crystal; space group; method; theoretical minimum direct band gap [eV]
layered LiCoO2; R-3m; HSE06+D3; 4.40